DFT results

We ran anisotropic Eliashberg theory in PBEsol on Co2 K1 P2 (space group No. 139) and found that its Tc (aniso. Eliashberg) is 0.0 K.